Computed values

formula & symmetry & system & theory & result \\
\hline
magnesium boron nitride & P4/mmm & at p = 15 GPa & LMBJ & calculated lowest direct bandgap 1.226 eV \\
stannite-type CdCu₂SiTe₄ & - & +2% biaxial strain parallel to (110) & r²SCAN+D3(BJ)-ATM & E_strained − E_unstrained 6.864 meV/atom; mean in-plane stress σ∥ (positive = tensile) 1.960 GPa \\
Tl3TeBr & C2/m & - & rVV10 & polycrystalline transverse sound velocity 0.782 km s⁻¹; elastic Debye temperature θD 79.12 K \\
Be₂GeP₄Sn & I4̄ & -0.5% biaxial strain parallel to (001) & PET-OMat-S+D3(BJ) (machine-learned potential) & V/N 18.1 A^3/atom \\
alpha-Ti & P63/mmc & - & LDA+SOC & average DOS within approximately ±0.2 eV of the Fermi level 1.220 states/eV per atom; mean carrier speed at the Fermi energy 2.423 10⁵ m/s \\
AgGaSe2O8 & C2/m & -1% biaxial strain in the (001) plane & GGA-PBEsol & E_strained − E_unstrained 1.091 meV/atom; mean in-plane stress σ∥ (positive = tensile) -1.310 GPa \\
Cu2Te2S & C2/m & +3% biaxial strain in the (001) plane & r²SCAN+SOC & average DOS within approximately ±0.2 eV of the Fermi level 0.455 states/eV per atom; E_strained − E_unstrained 5.790 meV/atom; mean in-plane stress σ∥ (positive = tensile) 1.283 GPa \\
Ag2In2SeSTe2 & C2 & - & HSE & calculated band gap 1.08 eV \\
AgZnVSO3 & P1 & - & GGA-PBEsol & elastic Debye temperature θD 201.8 K \\
Ge₄MoNi₂Si₄W & C222 & - & HSE & minimum optical phonon frequency ω_min at the Γ point (imaginary modes negative) -147.2 cm^-1 \\
CaHg₂Mg₂ & I4/mmm & - & HSE & minimum optical phonon frequency ω_min at the Γ point (imaginary modes negative) 48.42 cm^-1 \\
CsNbSe₄Tl₂ & I4̄2m & - & PET-MAD-S 1.6 (machine-learned potential) & heat of formation -0.95 eV atom⁻¹ \\
C₄Mo₂NbTa & Pmmm & - & PET-OMAD-S (machine-learned potential) & bulk modulus K 308 GPa \\
LaP₂Pt₂Sr & P3̄m1 & - & HSE & V/N 21.5 A^3/atom \\
TiPtAuAg & I-4m2 & - & EAM (force field) & VRH shear modulus G 32.09 GPa; E_VRH 89.74 GPa; single-crystal elastic constant C11 170.6 GPa; single-crystal elastic constant C12 135.3 GPa; single-crystal elastic constant C13 136.5 GPa; single-crystal elastic constant C33 167.4 GPa \\
Ge₂Ti₂Y & I4/mmm & - & PBEsol+DMFT & maximum dynamically screened moment of a d shell in the paramagnetic state 0.371 μB; largest instantaneous d-electron local moment 1.670 μB; quasiparticle mass enhancement 1.342 \\